Computed values

crystal, space group, case, method, remark, surface energy σ [J m⁻²]
Mg3ZnO4, Cm, "(010) surface, film thickness 4.9 Å", DFT (LDA), doubtful: it includes the strain energy of another functional's geometry, 1.58
Ba2SnBi2, Immm, "(001) surface, 10.2 Å film", DFT (PBEsol), -, 0.68
Y5Pd4Ga, P4/mmm, "(110) surface, film thickness 9.8 Å", DFT (r2SCAN), -, 1.12
Zr3Fe2Ir, P4/mmm, "(110) surface, film thickness 9.0 Å", PET-OMat-S (machine-learned potential), -, 1.64
SrZnSb2, I4/mmm, "(100) surface, film thickness 10.9 Å", HISS, doubtful: it includes the strain energy of another functional's geometry, 0.64
TaNb2Al9, C2/m, "(100) surface, film thickness 8.6 Å", DFT (PBEsol), -, 2.44
Pb5Se2Te3, I4/mmm, "(100) surface, 6.7 Å film", HSE12, doubtful: it includes the strain energy of another functional's geometry, 0.48
AuAlS2, C2/c, "(001) surface, 14.6 Å film", r2SCAN+SOC, -, 0.37
WRh5, P-62m, "(10-10) surface, 4.1 Å film", DFT (PBEsol), -, 3.01
VNiGa, I4mm, "(110) surface, 15.1 Å film", vdW-DF3-opt1, doubtful: it includes the strain energy of another functional's geometry, 2.06
ZrIn2Al, I4/mmm, "(100) surface, 4.1 Å film", hybrid DFT (HSE06), doubtful: it includes the strain energy of another functional's geometry, 1.37
V2WSi6, C222, "(001) surface, 12.7 Å film", r2SCAN+rVV10, doubtful: it includes the strain energy of another functional's geometry, 2.38
Ir8Co, I4/mmm, "(110) surface, film thickness 11.4 Å", CHGNet 0.3.0 (machine-learned potential), -, 1.95
Sc2RuZn4, P4/nmm, "(100) surface, film thickness 6.7 Å", HISS, doubtful: it includes the strain energy of another functional's geometry, 1.50
Cd4HgSTe4, R3m, "(11-20) surface, film thickness 6.8 Å", DFT (LDA), doubtful: it includes the strain energy of another functional's geometry, 0.33
Ti4NbGa3, I4/mcm, "(100) surface, film thickness 10.1 Å", hybrid DFT (HSE06), doubtful: it includes the strain energy of another functional's geometry, 2.12
MgCdZnS3, Imm2, "(010) surface, film thickness 7.9 Å", DFT (r2SCAN), -, 0.54
Sr4Zn, I4/m, "(101) surface, film thickness 3.7 Å", PET-MAD-S 1.6 (machine-learned potential), -, 0.50
TaIr, Pmma, "(001) surface, 9.6 Å film", DFT (PBEsol), -, 2.65
K2HOBr, P21/m, "(010) surface, 4.2 Å film", DFT (r2SCAN), -, 0.27
Cs3NaTe4, Immm, "(010) surface, film thickness 16.1 Å", DFT (PBEsol), -, 0.30
Cr2ZnC, R-3m, "(11-20) surface, film thickness 8.4 Å", DFT (LDA), doubtful: it includes the strain energy of another functional's geometry, 3.44
Hg2NbF6, P-31m, "(10-10) surface, film thickness 4.3 Å", hybrid DFT (HSE06), doubtful: it includes the strain energy of another functional's geometry, 0.21
rutile-type palladium difluoride, P42/mnm, "(001) surface, film thickness 5.2 Å", DFT (PBEsol), -, 0.60
GaAlBi2, R3m, "(11-20) surface, film thickness 6.7 Å", hybrid DFT (HSE06), doubtful: it includes the strain energy of another functional's geometry, 0.42
Ag2SnS2Te, Cmc21, "(100) surface, film thickness 6.1 Å", DFT (r2SCAN), -, 0.21
LiSrP, P-6m2, "(11-20) surface, film thickness 8.5 Å", DFT (PBEsol), -, 0.88
Ba8Ca, I4/mmm, "(100) surface, 12.8 Å film", hybrid DFT (HSE06), doubtful: it includes the strain energy of another functional's geometry, 0.37
CoNi3Cu2, Pmn21, "(100) surface, film thickness 6.2 Å", DFT (r2SCAN), -, 2.21
Ti2RhN, R-3m, "(11-20) surface, 4.4 Å film", HISS, doubtful: it includes the strain energy of another functional's geometry, 2.54
MoSi2-type OsAl2, -, "(001) surface, film thickness 16.6 Å", DFT (LDA), doubtful: it includes the strain energy of another functional's geometry, 2.19
LaIrSbO, P4/nmm, "(100) surface, film thickness 10.5 Å", DFT (LDA), doubtful: it includes the strain energy of another functional's geometry, 1.24